[r2SCAN] BaSc2O(BO3)2 [R32]: strongest infrared line = 1231 cm-1, strongest infrared line's intensity = 6524 km/mol, total infrared intensity = 11786 km/mol, highest polar longitudinal frequency = 1357 cm-1
[r2SCAN] zinc orthoborate [P-1]: strongest infrared line = 1247 cm-1, strongest infrared line's intensity = 2124 km/mol, total infrared intensity = 7475 km/mol, highest polar longitudinal frequency = 1397 cm-1
[r2SCAN] Mg3HgS4 [P-43m]: strongest infrared line = 325 cm-1, strongest infrared line's intensity = 1268 km/mol, total infrared intensity = 3000 km/mol, highest polar longitudinal frequency = 406 cm-1
[r²SCAN+U and HSE06] NaMnSi2O6 [C2/c]: strongest infrared line = 982 cm-1, strongest infrared line's intensity = 1781 km/mol, total infrared intensity = 8447 km/mol, highest polar longitudinal frequency = 1152 cm-1
[r2SCAN] SrBiO(BO3) [P21/c]: strongest infrared line = 1243 cm-1, strongest infrared line's intensity = 1768 km/mol, total infrared intensity = 6126 km/mol, highest polar longitudinal frequency = 1337 cm-1
[r²SCAN+rVV10 and r²SCAN] BaCa2P2 [P-3m1]: strongest infrared line = 250 cm-1, strongest infrared line's intensity = 1485 km/mol, total infrared intensity = 2490 km/mol, highest polar longitudinal frequency = 324 cm-1
[r2SCAN] wurtzite BeTe [P63mc]: strongest infrared line = 457 cm-1, strongest infrared line's intensity = 429 km/mol, total infrared intensity = 677 km/mol, highest polar longitudinal frequency = 495 cm-1
[r2SCAN] strontium nitride fluoride [R-3m]: strongest infrared line = 282 cm-1, strongest infrared line's intensity = 1502 km/mol, total infrared intensity = 2651 km/mol, highest polar longitudinal frequency = 481 cm-1
[r²SCAN+U+rVV10 and HSE06] InVSbF6 [P3]: strongest infrared line = 380 cm-1, strongest infrared line's intensity = 1058 km/mol, total infrared intensity = 2800 km/mol, highest polar longitudinal frequency = 512 cm-1
[r²SCAN+U and HSE06] double perovskite La2ZnMnO6: strongest infrared line = 419 cm-1, strongest infrared line's intensity = 1220 km/mol, total infrared intensity = 9749 km/mol, highest polar longitudinal frequency = 682 cm-1
[r²SCAN+U and HSE06] cubic Mn3B7O13I boracite: strongest infrared line = 948 cm-1, strongest infrared line's intensity = 10835 km/mol, total infrared intensity = 22466 km/mol, highest polar longitudinal frequency = 1223 cm-1
[r²SCAN+U and HSE06] CoGeF6 [R-3]: strongest infrared line = 598 cm-1, strongest infrared line's intensity = 746 km/mol, total infrared intensity = 2054 km/mol, highest polar longitudinal frequency = 691 cm-1
[r²SCAN+rVV10 and r²SCAN] Nb2Se9 [P-1]: strongest infrared line = 74 cm-1, strongest infrared line's intensity = 152 km/mol, total infrared intensity = 554 km/mol, highest polar longitudinal frequency = 326 cm-1
[r²SCAN+rVV10 and HSE06] Eu4OCl6 [P6_3mc]: strongest infrared line = 380 cm-1, strongest infrared line's intensity = 625 km/mol, total infrared intensity = 2287 km/mol, highest polar longitudinal frequency = 407 cm-1
[r2SCAN] SrAl2Sb2O7 [R32]: strongest infrared line = 717 cm-1, strongest infrared line's intensity = 2753 km/mol, total infrared intensity = 7243 km/mol, highest polar longitudinal frequency = 1006 cm-1
[r2SCAN] K-dawsonite (potassium aluminum carbonate hydroxide): strongest infrared line = 1521 cm-1, strongest infrared line's intensity = 1545 km/mol, total infrared intensity = 7641 km/mol, highest polar longitudinal frequency = 3606 cm-1
[r2SCAN] SrSb2O6 [P63/mcm]: strongest infrared line = 533 cm-1, strongest infrared line's intensity = 2250 km/mol, total infrared intensity = 5209 km/mol, highest polar longitudinal frequency = 695 cm-1
[r²SCAN+U and HSE06] Fe5O8 [C2/m]: strongest infrared line = 365 cm-1, strongest infrared line's intensity = 2918 km/mol, total infrared intensity = 12384 km/mol, highest polar longitudinal frequency = 767 cm-1
[r²SCAN+rVV10 and HSE06] Ag2MnP2S6 [C2/c]: strongest infrared line = 552 cm-1, strongest infrared line's intensity = 947 km/mol, total infrared intensity = 2968 km/mol, highest polar longitudinal frequency = 584 cm-1
[r²SCAN and HSE06] AuRu(PO4)2 [P-1]: strongest infrared line = 965 cm-1, strongest infrared line's intensity = 5062 km/mol, total infrared intensity = 14582 km/mol, highest polar longitudinal frequency = 1186 cm-1
[r²SCAN+rVV10 and PBEsol+U] MnSb2N4H8S4 [C2/c]: strongest infrared line = 3421 cm-1, strongest infrared line's intensity = 1235 km/mol, total infrared intensity = 7946 km/mol, highest polar longitudinal frequency = 3427 cm-1
[r²SCAN+U+rVV10 and HSE06] CoMn2O6 [C2/m]: strongest infrared line = 500 cm-1, strongest infrared line's intensity = 3039 km/mol, total infrared intensity = 8665 km/mol, highest polar longitudinal frequency = 724 cm-1
[r²SCAN+rVV10 and r²SCAN] In(TeO3)F [P21/c]: strongest infrared line = 485 cm-1, strongest infrared line's intensity = 726 km/mol, total infrared intensity = 3756 km/mol, highest polar longitudinal frequency = 734 cm-1
[r2SCAN] Mg6ZrO8 [Fm-3m]: strongest infrared line = 336 cm-1, strongest infrared line's intensity = 8073 km/mol, total infrared intensity = 9896 km/mol, highest polar longitudinal frequency = 710 cm-1
[r2SCAN] La2B8O15 [P2/c]: strongest infrared line = 982 cm-1, strongest infrared line's intensity = 2999 km/mol, total infrared intensity = 26418 km/mol, highest polar longitudinal frequency = 1345 cm-1
[r²SCAN+rVV10 and r²SCAN] Te4O9 [R-3]: strongest infrared line = 252 cm-1, strongest infrared line's intensity = 3531 km/mol, total infrared intensity = 13062 km/mol, highest polar longitudinal frequency = 810 cm-1
[r²SCAN+U and HSE06] Mn2(HPO3)F2 [Pnma]: strongest infrared line = 1055 cm-1, strongest infrared line's intensity = 860 km/mol, total infrared intensity = 3818 km/mol, highest polar longitudinal frequency = 2547 cm-1
[r²SCAN+U and HSE06] Co2(TeO3)F2 [Pnma]: strongest infrared line = 673 cm-1, strongest infrared line's intensity = 694 km/mol, total infrared intensity = 3444 km/mol, highest polar longitudinal frequency = 775 cm-1
[r2SCAN] lithium zinc germanate [Pc]: strongest infrared line = 700 cm-1, strongest infrared line's intensity = 334 km/mol, total infrared intensity = 3924 km/mol, highest polar longitudinal frequency = 814 cm-1
[r2SCAN] CNGS (CNGS): strongest infrared line = 594 cm-1, strongest infrared line's intensity = 2822 km/mol, total infrared intensity = 17580 km/mol, highest polar longitudinal frequency = 1037 cm-1
[r2SCAN] Ca3Ga2P4 [C2/c]: strongest infrared line = 271 cm-1, strongest infrared line's intensity = 1308 km/mol, total infrared intensity = 5280 km/mol, highest polar longitudinal frequency = 387 cm-1
[r²SCAN+U and HSE06] TmCrTeO6 [P-31c]: strongest infrared line = 477 cm-1, strongest infrared line's intensity = 2241 km/mol, total infrared intensity = 6534 km/mol, highest polar longitudinal frequency = 750 cm-1